Calculations on a neutral Mo vacancy in MoFe2B4 [Immm] (Mo-rich) with r2SCAN yield a formation energy of 1.56 eV. With r2SCAN, we obtain for a neutral Nb-site vacancy (V_Nb) in Nb8SrO14 [Pbam] (Wyckoff position 8i (0.13, 0.58, 0.23), Nb-rich limit) a formation energy of 3.70 eV. Calculations on a neutral O vacancy in Sr3SiO [Pnma] (O-rich) with r2SCAN+rVV10 yield a formation energy of 7.13 eV. With r2SCAN, we obtain for a neutral Pt-site vacancy (V_Pt) in Pt4La3 [R-3] (Wyckoff position 3b (0, 0, 0.5), in the Pt-rich limit) a formation energy of 1.55 eV. With r2SCAN, we obtain for a neutral Ti-site vacancy (V_Ti) in Ti4CN3 [Pm-3m] (Wyckoff 1a, (x, y, z) = (0, 0, 0), Ti-rich chemical potentials) a formation energy of 3.35 eV. Calculations on a neutral Cu-site vacancy (V_Cu) in CuCo8Hf3 [R3m] (under copper-rich conditions) with r2SCAN yield a formation energy of 1.75 eV. With r2SCAN, we obtain for a neutral Te-site vacancy (V_Te) in β-TeO3 (under tellurium-rich conditions) a formation energy of 10.49 eV. With r2SCAN, we obtain for a neutral Ga-site vacancy (V_Ga) in Al3GaN4 [Cm] (under gallium-rich conditions) a formation energy of 7.53 eV. Calculations on a neutral Sr vacancy in Sr3Al3TaSi2O14 [P321] (Sr-rich) with r2SCAN yield a formation energy of 11.25 eV. With r2SCAN, we obtain for a neutral Cr-site vacancy (V_Cr) in orthorhombic Cr2B (at (0.12, 0.12, 0.54), Wyckoff 16g, in the Cr-rich regime) a formation energy of 3.01 eV. Calculations on a neutral Ga-site vacancy (V_Ga) in Ga2Pd2La [P4/nmm] (2c position, (x, y, z) = (0.25, 0.25, 0.88), gallium-rich environment) with r2SCAN yield a formation energy of 1.66 eV. With r2SCAN+rVV10, we obtain for a neutral P vacancy in Ba2MgP2 [Cmc21] (site 4a at 0 0.45 0.81, P-rich) a formation energy of 3.68 eV. Calculations on a neutral Se-site vacancy (V_Se) in 3R-NbSe2 (Wyckoff 3a, (x, y, z) = (0, 0, 0.42), Se-rich chemical potentials) with r2SCAN+rVV10 yield a formation energy of 2.62 eV. Calculations on a neutral Te-site vacancy (V_Te) in CdHg3Te4 [P-43m] (under tellurium-rich conditions) with r2SCAN+rVV10 (remark: ends as Hg on Te's site beside a vacancy of Hg) yield a formation energy of 1.54 eV. With r2SCAN+rVV10, we obtain for a neutral Sb-site vacancy (V_Sb) in SnGa4Sb2Te [I-42m] (under antimony-rich conditions) (remark: ends as Ga on Sb's site beside a vacancy of Ga) a formation energy of 2.51 eV. Calculations on a neutral Sc-site vacancy (V_Sc) in Sc2GeN [R-3m] (under scandium-rich conditions) with r2SCAN yield a formation energy of 3.28 eV. Calculations on a neutral Co-site vacancy (V_Co) in Co2B [I4/mcm] (under cobalt-rich conditions) with r2SCAN yield a formation energy of 1.78 eV. Calculations on a neutral Lu-site vacancy (V_Lu) in IrLu6O12 [R-3] (under lutetium-rich conditions) with r2SCAN yield a formation energy of 13.39 eV. Calculations on a neutral H-site vacancy (V_H) in NH4BPO4F [P213] (Wyckoff 4a, (x, y, z) = (0.2, 0.2, 0.2), H-rich chemical potentials) with r2SCAN yield a formation energy of 2.98 eV. Calculations on a neutral Ba vacancy in cubic perovskite BaNbO3 [Pm-3m] (Ba-rich) with r2SCAN yield a formation energy of 2.84 eV. When Ag (Fm-3m) is measured, the vacancy formation energy is 1.09 eV (near the melting point, equilibrium measurements). With r2SCAN, we obtain for a neutral vacancy (V_Ag) in hcp Ag (under silver-rich conditions) a formation energy of 0.84 eV. Calculations on a neutral Ba-site vacancy (V_Ba) in Ruddlesden–Popper In2La2BaO7 (under barium-rich conditions) with r2SCAN yield a formation energy of 8.63 eV. Calculations on a neutral Y-site vacancy (V_Y) in Pu2C3-type Y2C3 (under yttrium-rich conditions) with r2SCAN yield a formation energy of 2.93 eV. With r2SCAN, we obtain for a neutral O-site vacancy (V_O) in Al11O15N [P1] (Wyckoff 1a, (x, y, z) = (0.04, 0.49, 0.23), O-rich chemical potentials) a formation energy of 6.94 eV. Calculations on a neutral Ni-site vacancy (V_Ni) in ZnCuRhNi [F-43m] (under nickel-rich conditions) with r2SCAN yield a formation energy of 0.88 eV. With r2SCAN, we obtain for a neutral O-site vacancy (V_O) in rhombohedral BiBaO3 (under oxygen-rich conditions) a formation energy of 1.82 eV. Calculations on a neutral O-site vacancy (V_O) in CoKP3O9 [P-6c2] (lattice site 12l, (x, y, z) = (0.07, 0.41, 0.12), oxygen-rich environment) with r2SCAN+U yield a formation energy of 4.42 eV. Calculations on a neutral O vacancy in VO(PO4) [P4/n] (site 2c at 0.25 0.25 0.67, O-rich) with r2SCAN+rVV10 yield a formation energy of 3.58 eV. As measured, Hf (α (hcp), P63/mmc) has a vacancy formation energy of 2.45 eV. Calculations on a neutral vacancy (V_Hf) in hcp Hf (under hafnium-rich conditions) with r2SCAN yield a formation energy of 2.57 eV. With r2SCAN, we obtain for a neutral Si vacancy in TiCoSi [Pnma] (Si-rich) a formation energy of 4.08 eV. With r2SCAN, we obtain for a neutral B vacancy in Nb2CrB2 [P4/mbm] (B-rich) a formation energy of 3.24 eV. Calculations on a neutral Bi-site vacancy (v_Bi) in VMnBiO5 [P-1] (under bismuth-rich conditions) with r2SCAN+U yield a formation energy of 3.36 eV.